[r2SCAN] Ti4WIr3 [P4/mmm]: states at the Fermi level per eV per atom of its element (Ti 3d) = 0.71, states at the Fermi level per eV per atom of its element (W 5d) = 0.67, states at the Fermi level per eV per atom of its element (Ir 5d) = 0.72
[r2SCAN] Ca2Pt2Si [Fdd2]: states at Fermi level with spin-orbit coupling = 0.32 per eV per atom, cohesive energy with spin-orbit coupling = 4.89 eV/atom
[r²SCAN+U] CsRbPuBr6 [Cc]: electrons per atom (filled shells, Cs 5p) = 6.0, band centre from the valence band top (filled shells, Cs 5p) = -6.61 eV, electrons per atom (filled shells, Rb 4p) = 6.0, band centre from the valence band top (filled shells, Rb 4p) = -9.52 eV, electrons per atom (filled shells, Pu 6d) = 2.3, electrons per atom (filled shells, Pu 5f) = 4.9
[r2SCAN] Ta5W5Mo2 [C2/m]: resistivity times mean free path along worst axis = 11.1 ×10⁻¹⁶ Ω m²
[r2SCAN] La4Pt9Al24 [P-1]: energy of formation = -0.97 eV per atom
[r²SCAN+rVV10] BaHo2Te4 [Pnma]: mean electron mass = 0.42 electron masses
[r2SCAN] Au2Zn8Ga [C2/m]: width of hyperbolic range = 0.00 eV, mean interband ε2 from 800 to 2500 nm = 68
[r²SCAN+rVV10 shifted to the HSE06 gap] K3As [P63/mmc]: refractive index at long wavelengths = 2.55, electronic permittivity = 6.50, refractive index at 589 nm = 3.24, birefringence at long wavelengths = 0.189, birefringence at 589 nm = 0.089, onset of direct absorption at 1 per μm = 0.87 eV
[r2SCAN] VRhSi [Pnma]: mean Bader basin volume (V) = 10.5 Å³, mean Bader basin volume (Rh) = 18.1 Å³, mean Bader basin volume (Si) = 12.7 Å³
[r²SCAN+rVV10] Y6Ge3TeSe2 [C2/m]: absorption of a small sphere in water (400 to 700 nm) = 15 μm²/μm³, absorption of a small sphere in water (700 to 1350 nm) = 5.9 μm²/μm³
[r²SCAN+rVV10] LiScPaSe4 [Imma]: energy above hull = 51 meV/atom, cohesive energy = 5.06 eV/atom, density = 5.35 g/cm³, formation energy with spin-orbit coupling = -1.699 eV/atom
[r2SCAN] Mo3B2 [P4/mbm]: reflectance (450 nm) = 50 %, reflectance (550 nm) = 58 %, reflectance (633 nm) = 64 %, reflectance (650 nm) = 65 %
[r2SCAN] VPd5P [P4/mmm]: mean Bader charge (V) = 1.26 e, mean Bader charge (Pd) = -0.26 e, mean Bader charge (P) = 0.04 e
[r2SCAN] Ta2MoRh [Fm-3m]: colour CIELAB (L*) = 81, colour CIELAB (a*) = -2, colour CIELAB (b*) = -6, colour CIELAB (C*) = 6
[r²SCAN+rVV10 shifted to the HSE06 gap] C12H12N2S2 [P2_1]: refractive index at 589 nm (along b) = 1.66, refractive index at 589 nm (at 26° from c) = 1.90, refractive index at 589 nm (at 37° from a) = 2.27
[r2SCAN] MgAg2Ga [P4/mmm]: interband ε2 (0.5 eV) = 72, interband ε2 (0.75 eV) = 59, interband ε2 (1 eV) = 36, interband ε2 (1.25 eV) = 21, interband ε2 (1.5 eV) = 17, interband ε2 (2 eV) = 16